Relaxed structures from a DFT study of interstitial F at the As core of the 30° Shockley partial in GaAs (F-43m)

They can include metastable forms and reference structures, such as a clean host or a free molecule. Learned potentials proposed many of the starting structures, and made any amorphous part.

The defect in the dipole's cell (As288FGa288, charge -3), relaxed in r2SCAN:
577
Lattice="21.4436 -19.6645 0.9696 20.3312 19.6645 -0.8532 0 0 16.0337" pbc="T T T"
As 12.495 9.404 -0.355
Ga 28.731 10.232 -0.289
As 17.197 6.127 -0.182
As 24.155 6.122 -0.153
Ga 19.514 6.938 -0.15
Ga 26.461 6.941 -0.207
As 19.491 9.393 -0.163
As 26.432 9.389 -0.211
Ga 14.828 10.212 -0.232
Ga 21.808 10.209 -0.157
As 14.854 12.675 -0.205
Ga 17.257 3.67 -0.115
Ga 24.218 3.671 -0.099
As 21.81 12.661 -0.121
Ga 17.186 13.486 -0.132
Ga 24.124 13.483 -0.148
As 24.143 15.932 -0.07
Ga 15.167 0.384 0.033
As 17.245 15.941 -0.048
Ga 19.578 16.774 -0.022
Ga 26.858 -2.86 0.238
Ga 12.982 -2.898 0.267
As 29.295 -6.934 0.409
As 31.641 -3.583 0.396
Ga 10.739 -6.298 0.453
Ga 31.623 -6.066 0.498
As 10.76 -3.898 0.472
As 8.399 -7.006 0.596
Ga 6.115 -2.896 0.738
Ga 33.998 -2.805 0.86
As 6.139 -0.441 0.992
Ga 3.906 0.421 0.992
As 41.195 -0.426 1.09
Ga 38.918 0.411 1.154
As 4.23 2.87 1.229
As 34.158 -0.362 1.275
Ga 6.61 3.644 1.335
As 6.647 6.118 1.408
Ga 34.492 3.75 1.505
As 34.53 6.191 1.534
Ga 8.989 6.919 1.577
Ga 11.328 10.25 1.622
As 11.427 2.779 1.702
As 32.191 2.997 1.674
As 13.688 6.117 1.726
Ga 29.912 6.996 1.668
As 29.9 9.428 1.688
Ga 13.736 3.651 1.803
Ga 27.678 3.679 1.849
As 27.624 6.133 1.789
Ga 16.012 6.936 1.807
As 15.999 9.396 1.786
As 22.966 9.388 1.843
Ga 18.323 10.209 1.839
Ga 25.277 10.207 1.803
As 25.271 12.652 1.836
As 9.581 -0.66 1.893
As 18.442 2.853 1.909
As 25.382 2.854 1.91
Ga 20.747 3.668 1.919
As 20.684 6.122 1.861
Ga 22.994 6.938 1.852
As 18.336 12.665 1.874
Ga 20.658 13.484 1.894
As 23.218 -0.424 2.047
As 30.039 -0.407 1.954
Ga 18.592 0.401 2.045
Ga 25.516 0.401 2.009
As 20.697 15.937 1.975
Ga 23.016 16.771 1.959
As 16.314 -0.426 2.065
Ga 11.791 0.345 2.05
As 18.731 -16.789 2.211
Ga 21.051 -15.964 2.184
As 21.044 -3.69 2.188
Ga 16.417 -2.877 2.196
Ga 23.354 -2.876 2.192
As 21.113 -13.506 2.258
Ga 16.505 -12.669 2.311
Ga 23.439 -12.694 2.277
As 16.507 -10.221 2.331
As 23.455 -10.234 2.299
Ga 18.817 -9.408 2.291
As 18.792 -6.957 2.269
As 25.769 -6.963 2.317
Ga 14.17 -6.164 2.328
Ga 21.103 -6.143 2.258
As 14.135 -3.718 2.268
As 28.05 -3.679 2.287
Ga 30.37 -2.82 2.322
Ga 11.895 -9.468 2.443
Ga 25.782 -9.423 2.356
As 11.891 -7.046 2.45
Ga 28.094 -6.137 2.386
Ga 9.588 -3.052 2.445
Ga 32.167 0.657 2.375
As 30.45 -10.263 2.496
As 32.791 -6.935 2.538
Ga 7.248 -6.193 2.622
As 7.258 -3.761 2.687
Ga 35.133 -6.151 2.758
As 35.185 -3.692 2.843
Ga 37.542 -2.891 2.937
Ga 7.497 0.325 2.944
As 2.766 -0.43 2.964
Ga 0.507 0.414 3.03
As 37.779 -0.437 3.145
Ga 35.501 0.367 3.243
As 7.815 2.777 3.329
As 35.617 2.857 3.461
Ga 10.188 3.552 3.65
As 10.168 6.053 3.605
Ga 33.384 6.997 3.563
Ga 31.086 3.851 3.69
As 31.054 6.264 3.679
Ga 12.489 6.919 3.705
As 12.494 9.4 3.652
Ga 28.743 10.225 3.713
As 14.94 2.844 3.846
As 28.842 2.863 3.842
As 17.194 6.124 3.826
Ga 26.466 6.95 3.799
As 19.491 9.39 3.844
As 26.437 9.396 3.796
Ga 14.823 10.215 3.778
As 14.843 12.68 3.806
As 21.918 2.85 3.935
Ga 17.251 3.667 3.891
Ga 24.217 3.67 3.909
As 24.161 6.123 3.854
Ga 19.511 6.936 3.858
Ga 21.808 10.209 3.851
As 21.814 12.661 3.884
Ga 17.176 13.485 3.882
Ga 24.129 13.486 3.856
As 24.165 15.932 3.925
Ga 15.128 0.391 4.042
Ga 22.053 0.398 4.042
Ga 28.91 0.383 3.98
As 17.226 15.941 3.974
Ga 19.556 16.771 3.996
As 12.861 -0.444 4.117
As 19.761 -0.419 4.062
As 26.626 -0.422 4.058
As 22.185 -16.79 4.184
Ga 17.582 -15.965 4.235
Ga 24.529 -15.971 4.211
As 17.577 -3.691 4.211
As 24.53 -3.696 4.224
Ga 19.874 -2.871 4.182
As 17.644 -13.506 4.301
As 24.593 -13.511 4.285
Ga 19.959 -12.689 4.272
As 19.97 -10.231 4.295
Ga 15.352 -9.407 4.347
Ga 22.289 -9.419 4.3
As 15.329 -6.962 4.332
As 22.268 -6.962 4.275
Ga 24.588 -6.151 4.305
Ga 17.63 -6.141 4.275
Ga 12.958 -2.898 4.256
Ga 26.846 -2.867 4.256
Ga 26.937 -12.72 4.375
As 13.052 -10.236 4.44
As 26.958 -10.246 4.373
As 29.298 -6.939 4.416
Ga 10.723 -6.214 4.445
As 31.656 -3.585 4.401
Ga 29.289 -9.418 4.474
Ga 31.627 -6.07 4.504
As 10.704 -3.793 4.458
As 8.407 -7.006 4.597
Ga 6.146 -2.884 4.727
Ga 34.037 -2.846 4.855
As 6.256 -0.44 4.917
Ga 3.993 0.387 4.946
Ga 32.253 0.651 4.859
As 41.13 -0.429 5.136
Ga 38.854 0.41 5.205
As 4.25 2.847 5.226
As 34.374 -0.431 5.276
Ga 6.637 3.592 5.346
As 6.66 6.082 5.408
Ga 34.513 3.755 5.487
As 34.539 6.195 5.546
As 32.229 2.976 5.639
Ga 8.995 6.9 5.577
Ga 11.326 10.245 5.63
As 9.41 -0.583 5.694
As 11.418 2.772 5.723
As 13.685 6.114 5.735
Ga 29.907 7.015 5.71
As 29.895 9.447 5.714
Ga 13.72 3.645 5.815
Ga 27.671 3.688 5.829
As 27.621 6.142 5.799
Ga 16.008 6.934 5.814
As 15.999 9.394 5.792
As 22.966 9.388 5.85
Ga 18.324 10.206 5.846
Ga 25.277 10.211 5.811
As 25.273 12.655 5.842
As 30.24 -0.351 5.948
As 18.436 2.854 5.918
As 25.376 2.856 5.92
Ga 20.743 3.668 5.928
As 20.684 6.121 5.869
Ga 22.995 6.938 5.858
As 18.341 12.661 5.879
Ga 20.662 13.483 5.898
Ga 18.582 0.402 6.047
Ga 25.478 0.403 6.048
As 20.709 15.935 5.973
Ga 23.03 16.771 5.951
As 16.298 -0.419 6.065
As 23.19 -0.424 6.076
Ga 11.592 0.311 6.091
As 18.717 -16.79 6.225
Ga 21.042 -15.966 6.201
As 21.038 -3.689 6.205
Ga 16.399 -2.871 6.203
Ga 23.347 -2.875 6.207
As 21.11 -13.507 6.27
Ga 16.51 -12.664 6.32
Ga 23.438 -12.694 6.291
As 16.506 -10.215 6.346
As 23.458 -10.233 6.308
Ga 18.816 -9.405 6.304
As 18.788 -6.953 6.286
As 25.779 -6.96 6.323
Ga 14.158 -6.144 6.337
Ga 21.099 -6.142 6.271
As 14.111 -3.699 6.275
As 28.073 -3.661 6.291
Ga 30.399 -2.784 6.321
Ga 25.788 -9.425 6.362
As 11.867 -6.995 6.449
Ga 28.105 -6.125 6.39
Ga 9.535 -2.869 6.445
As 30.452 -10.276 6.5
Ga 11.882 -9.427 6.452
As 32.788 -6.938 6.549
Ga 7.249 -6.181 6.619
As 7.258 -3.761 6.685
Ga 35.127 -6.151 6.778
As 35.171 -3.691 6.88
As 2.82 -0.434 6.931
Ga 37.524 -2.881 6.961
Ga 7.557 0.254 7.036
Ga 0.56 0.409 7.011
As 37.698 -0.421 7.208
Ga 35.408 0.443 7.337
As 7.816 2.748 7.358
As 35.602 2.901 7.482
As 10.169 6.058 7.615
Ga 33.376 7.002 7.57
Ga 10.17 3.558 7.66
Ga 31.087 3.734 7.676
As 31.073 6.185 7.678
Ga 12.489 6.923 7.712
As 12.497 9.402 7.66
Ga 28.732 10.258 7.726
As 28.815 2.887 7.84
As 17.193 6.126 7.833
Ga 26.462 6.951 7.811
As 26.436 9.401 7.806
Ga 14.829 10.212 7.786
As 14.855 12.674 7.813
Ga 28.996 0.443 7.912
As 14.933 2.849 7.856
As 21.914 2.851 7.946
Ga 17.242 3.669 7.9
Ga 24.216 3.674 7.919
As 24.156 6.127 7.865
Ga 19.511 6.936 7.866
As 19.49 9.391 7.853
Ga 21.806 10.208 7.858
As 21.812 12.659 7.892
Ga 17.188 13.485 7.886
Ga 24.125 13.487 7.861
As 24.155 15.927 7.929
As 26.697 -0.41 8.033
Ga 15.105 0.395 8.042
As 17.251 15.941 7.972
Ga 19.587 16.772 8
As 12.838 -0.428 8.104
As 19.723 -0.417 8.083
Ga 22.021 0.398 8.063
As 22.202 -16.794 8.184
Ga 24.551 -15.986 8.211
As 17.554 -3.683 8.224
As 24.541 -3.689 8.228
Ga 19.856 -2.869 8.194
Ga 17.584 -15.961 8.251
As 17.645 -13.503 8.311
As 24.603 -13.521 8.288
Ga 19.96 -12.688 8.282
As 19.975 -10.23 8.303
Ga 22.293 -9.416 8.307
As 15.309 -6.95 8.346
As 22.275 -6.959 8.281
Ga 17.615 -6.134 8.287
Ga 24.595 -6.147 8.308
Ga 12.929 -2.873 8.269
Ga 26.859 -2.859 8.255
Ga 26.949 -12.734 8.373
As 26.962 -10.256 8.375
Ga 15.34 -9.399 8.358
As 29.295 -6.942 8.422
As 10.662 -3.731 8.446
As 31.641 -3.586 8.412
As 13.033 -10.216 8.45
Ga 29.289 -9.421 8.475
Ga 10.702 -6.155 8.451
Ga 31.623 -6.07 8.514
As 8.396 -6.978 8.608
Ga 6.113 -2.844 8.683
Ga 33.998 -2.808 8.879
Ga 4.066 0.349 8.918
As 6.316 -0.457 9.013
As 41.208 -0.43 9.132
Ga 38.929 0.408 9.187
As 4.257 2.827 9.232
As 34.158 -0.365 9.298
Ga 6.631 3.593 9.333
As 6.663 6.086 9.419
Ga 34.493 3.749 9.523
As 34.532 6.19 9.552
Ga 8.995 6.917 9.579
Ga 11.331 10.252 9.636
As 9.364 -0.533 9.701
As 11.408 2.775 9.736
As 32.192 2.997 9.691
As 13.688 6.119 9.743
Ga 29.912 7.013 9.686
As 29.893 9.451 9.706
Ga 13.707 3.648 9.823
As 27.626 6.142 9.806
Ga 16.01 6.937 9.823
As 16.003 9.399 9.803
Ga 25.276 10.216 9.819
As 25.273 12.66 9.849
As 18.426 2.854 9.926
As 25.383 2.858 9.927
Ga 20.736 3.667 9.936
Ga 27.68 3.686 9.866
As 20.68 6.121 9.878
Ga 22.991 6.939 9.869
As 22.966 9.39 9.859
Ga 18.327 10.213 9.855
As 18.346 12.67 9.891
Ga 20.67 13.491 9.908
As 30.04 -0.408 9.969
Ga 25.517 0.404 10.025
As 20.727 15.945 9.992
Ga 23.055 16.783 9.965
As 16.233 -0.41 10.1
As 23.219 -0.422 10.064
Ga 11.577 0.297 10.085
Ga 18.535 0.4 10.071
As 18.737 -16.792 10.229
Ga 21.058 -15.969 10.201
As 21.042 -3.689 10.205
Ga 16.372 -2.86 10.219
Ga 23.353 -2.875 10.209
As 21.118 -13.51 10.275
Ga 16.506 -12.667 10.329
Ga 23.444 -12.697 10.29
As 16.507 -10.218 10.347
As 23.459 -10.237 10.313
Ga 18.817 -9.406 10.308
As 18.791 -6.955 10.286
As 25.773 -6.967 10.328
Ga 21.102 -6.142 10.275
As 14.077 -3.678 10.295
As 28.052 -3.682 10.302
Ga 30.371 -2.822 10.338
Ga 25.787 -9.428 10.361
Ga 14.138 -6.125 10.352
Ga 28.096 -6.14 10.398
Ga 9.502 -2.82 10.449
Ga 32.167 0.656 10.392
As 30.454 -10.264 10.506
Ga 11.867 -9.385 10.465
As 11.833 -6.936 10.473
As 32.794 -6.934 10.554
Ga 7.243 -6.161 10.634
As 7.237 -3.738 10.664
Ga 35.136 -6.15 10.775
As 35.19 -3.691 10.861
Ga 37.549 -2.892 10.955
As 2.885 -0.418 10.951
Ga 0.597 0.406 11.041
As 37.783 -0.438 11.17
Ga 35.505 0.365 11.264
As 7.842 2.899 11.394
Ga 8.168 0.465 11.506
As 35.621 2.854 11.476
As 10.191 6.115 11.622
Ga 33.38 7.009 11.567
Ga 10.196 3.638 11.664
Ga 31.086 3.854 11.704
As 31.053 6.268 11.692
Ga 12.509 6.95 11.72
As 12.507 9.423 11.67
Ga 28.741 10.243 11.734
As 17.19 6.123 11.844
Ga 26.467 6.957 11.816
As 26.437 9.405 11.813
Ga 14.835 10.229 11.794
As 14.854 12.691 11.824
As 14.919 2.85 11.867
As 21.915 2.851 11.949
As 28.843 2.865 11.857
Ga 17.237 3.664 11.911
Ga 24.216 3.672 11.925
As 24.161 6.126 11.871
Ga 19.508 6.937 11.875
As 19.494 9.393 11.861
Ga 21.811 10.215 11.867
As 21.824 12.67 11.902
Ga 17.187 13.493 11.898
Ga 24.142 13.498 11.871
As 24.191 15.952 11.949
Ga 28.912 0.383 11.994
As 17.243 15.948 11.991
Ga 19.578 16.777 12.008
As 19.75 -0.419 12.066
As 26.629 -0.423 12.071
Ga 15.02 0.395 12.095
Ga 22.045 0.398 12.052
As 22.208 -16.792 12.195
Ga 17.587 -15.968 12.249
Ga 24.553 -15.978 12.198
As 17.565 -3.687 12.216
As 24.534 -3.698 12.236
Ga 19.865 -2.871 12.193
As 12.712 -0.421 12.18
As 17.649 -13.508 12.314
As 24.603 -13.514 12.294
Ga 19.963 -12.691 12.285
As 19.974 -10.233 12.308
Ga 22.292 -9.419 12.312
As 15.32 -6.955 12.337
As 22.272 -6.963 12.288
Ga 24.592 -6.153 12.316
Ga 17.624 -6.137 12.286
Ga 12.908 -2.858 12.307
Ga 26.848 -2.868 12.27
Ga 26.943 -12.71 12.366
As 13.044 -10.219 12.432
As 26.961 -10.239 12.381
Ga 15.349 -9.4 12.357
As 29.3 -6.937 12.43
As 31.657 -3.583 12.417
Ga 29.292 -9.414 12.484
Ga 10.667 -6.092 12.495
Ga 31.629 -6.068 12.52
As 10.603 -3.627 12.508
As 8.388 -6.982 12.619
Ga 6.188 -2.89 12.73
F 9.539 0.482 12.846
Ga 34.038 -2.845 12.871
As 6.386 -0.431 12.948
Ga 32.25 0.653 12.874
Ga 4.095 0.424 12.952
As 41.173 -0.423 13.138
Ga 38.884 0.411 13.216
As 4.274 2.882 13.238
As 34.369 -0.431 13.291
Ga 6.633 3.699 13.358
As 6.655 6.157 13.43
Ga 34.513 3.755 13.495
As 34.54 6.194 13.546
Ga 9.002 6.934 13.592
Ga 11.332 10.258 13.648
As 32.229 2.977 13.652
Ga 29.907 7.012 13.724
As 29.894 9.445 13.727
As 11.406 2.835 13.751
Ga 13.73 3.652 13.849
Ga 27.671 3.687 13.843
As 13.687 6.121 13.756
As 27.62 6.141 13.814
Ga 16.011 6.938 13.833
As 16.003 9.399 13.809
Ga 25.275 10.207 13.83
As 18.436 2.853 13.931
As 25.376 2.855 13.934
Ga 20.743 3.667 13.943
As 20.683 6.121 13.885
Ga 22.994 6.937 13.874
As 22.965 9.388 13.867
Ga 18.328 10.211 13.863
As 18.348 12.667 13.896
As 25.265 12.652 13.866
Ga 20.671 13.491 13.914
As 30.239 -0.35 13.964
As 20.724 15.945 13.993
Ga 23.048 16.785 13.969
As 16.296 -0.423 14.064
As 23.194 -0.427 14.082
Ga 18.581 0.4 14.052
Ga 25.48 0.401 14.059
As 18.727 -16.789 14.239
Ga 21.053 -15.967 14.207
As 21.04 -3.692 14.211
Ga 16.397 -2.874 14.213
Ga 23.349 -2.878 14.218
Ga 11.438 0.399 14.164
As 21.115 -13.508 14.283
Ga 16.512 -12.666 14.33
Ga 23.443 -12.693 14.297
As 23.46 -10.232 14.321
Ga 18.819 -9.407 14.314
As 18.791 -6.956 14.292
As 25.78 -6.957 14.338
Ga 14.16 -6.153 14.348
Ga 21.102 -6.144 14.282
As 14.11 -3.709 14.28
As 28.074 -3.661 14.307
Ga 30.399 -2.784 14.336
As 16.509 -10.218 14.351
Ga 11.88 -9.432 14.446
Ga 25.789 -9.421 14.373
As 11.865 -6.997 14.432
Ga 28.106 -6.125 14.406
As 30.456 -10.252 14.52
As 32.791 -6.928 14.566
Ga 7.239 -6.196 14.652
As 7.228 -3.765 14.736
Ga 9.525 -2.969 14.659
Ga 35.132 -6.145 14.794
As 35.174 -3.686 14.895
As 2.877 -0.413 14.936
Ga 37.527 -2.877 14.972
Ga 0.591 0.412 15.017
Ga 7.312 0.375 15.083
As 37.7 -0.417 15.209
Ga 35.409 0.447 15.345
As 9.488 -0.613 15.42
As 7.762 2.817 15.37
As 35.602 2.906 15.494
As 10.156 6.077 15.64
Ga 33.381 6.986 15.572
Ga 10.151 3.585 15.679
Ga 31.086 3.729 15.69
As 31.074 6.178 15.69
Ga 12.488 6.924 15.731
Ga 28.995 0.44 15.929
As 14.953 2.839 15.875
As 28.813 2.885 15.855
As 26.695 -0.411 16.049
As 21.917 2.849 15.959
As 12.912 -0.451 16.077
As 19.742 -0.421 16.081
Ga 22.033 0.395 16.07
As 22.203 -16.789 16.201
Ga 24.543 -15.969 16.217
As 17.569 -3.693 16.225
As 24.54 -3.69 16.243
Ga 19.868 -2.873 16.202
Ga 17.586 -15.96 16.263
As 17.645 -13.501 16.324
As 24.6 -13.507 16.304
Ga 19.961 -12.687 16.294
As 19.974 -10.23 16.317
Ga 22.293 -9.417 16.321
As 15.324 -6.969 16.346
As 22.274 -6.96 16.296
Ga 17.626 -6.144 16.295
Ga 24.595 -6.148 16.324
Ga 26.936 -12.698 16.395
As 13.041 -10.238 16.44
As 26.957 -10.231 16.399
Ga 15.347 -9.415 16.366
Ga 29.289 -9.411 16.498
